Computed values

DFT-PBEsol run on Ba₂LuBiO₆ in C2/m, no. 12, neutral Ba vacancy, 30-atom supercell finished: net spin moment of the cell = 1.999 μB, largest spin moment on one atom = 0.169 μB
DFT-PBEsol run on Hf2Zr2S5Se3 in P3m1, neutral S vacancy (site 2 of 5), 36-atom cell (remark: doubtful) finished: net spin moment of the cell = 0.123 μB, largest spin moment on one atom = 0.036 μB
MS-B86bl run on LiVSe2 in R3m, Mg substituting for V, 1 in 7 finished: net spin moment of the cell = 11 μB, largest spin moment on one atom = 1.906 μB
rVV10 run on WSnS4 in P-3m1, neutral S-on-W antisite, 48-atom cell (remark: doubtful) finished: net spin moment of the cell = 0.166 μB, largest spin moment on one atom = 0.017 μB